Within GGA-PBEsol, the band of the rock of CH3 bonded to Si (the 3rd highest in wavenumber of 3 such; one mode per cell) at the reacting site after the step Si-H* + SiMe3(NMe2) → Si-SiMe3* + HNMe2 on H-terminated 4H-SiC(0001) (one H per surface Si atom) (1.0 nm² cell) (remark: not checked against measurements; the product may have lower forms; rough, from few k-points) is found to have an in-plane IR intensity per cell (x + y) of 0.0 km/mol. O interstitial in low-density amorphous InGaZnO4 (4.75 g/cm³) (at a site where it rests at charge 0 as a peroxide ion, with O bonded to Ga at 1.91 Å, In at 2.21 Å, and O bonded to Zn at 2.06 Å, In at 2.22 Å, Fermi level at the conduction band minimum, against ½O2) was studied in HISS (remark: a learned potential made the glass; not checked against measurements, and a related check on crystals missed; one site in one model), where its E_f (q = 0) equals 0.74 eV and its E_f (q = -2) equals -2.13 eV. Within RPBE//rev-vdW-DF2, the reaction MoH2Cp2* → MoH2(Cp)* + (Cp)* on Mo(110) precovered with 4.6 H per nm² (1.75 nm² cell) (remark: the clean surface was searched harder than the layer; the clean surface's value is doubtful) is found to have a change in transition-state energy from the clean surface, with both energies relative to the gas of 0.09 eV. the asymmetric 52.2° grain boundary (3 -4 0)/(2 -11 10) (Σ75) in CsCl-type IrAl was studied in r2SCAN + Landauer transport (remark: this method missed its lab check on pure metals' clean boundaries; a form of nearly equal energy has another resistance; may not be converged), where its resistance–area product (RA) equals 9.71 fΩ m², its mean probability of electron backscattering into the (3 -4 0) grain for incidence from that grain equals 74.9 %, its mean probability of electron backscattering into the (2 -11 10) grain for incidence from that grain equals 75.1 % and its area-normalized Landauer conductance equals 0.07721 ×10¹⁵ S/m².